Calculated properties

Q: What does PBEsol give for the Mo vacancy at the ⟨100⟩ edge dislocation in Mo (Im-3m, #229) (b = ⟨100⟩, ξ ∥ ⟨011⟩, (011) glide plane, defect repeated periodically every 8.9 Å along the line)?
A: The distance from the dislocation core center to the most stable site is 1.6 Å.

Task: estimate the r2SCAN ΔSCF on r2SCAN+rVV10 geometries result for a C atom (in a molecule with no bond to the surface; bonded to H, O and 2 C) of intact adsorbed iPrOH on hydroxyl-terminated α-Al$_{2}$O$_{3}$(0001) at a bridging OH coverage of 15.3 nm⁻² (coverage = 0.73/nm2).
Answer: C 1s binding energy (referenced to the vacuum level of the adsorbate-free surface, calibrated to one measured line) 291.17 eV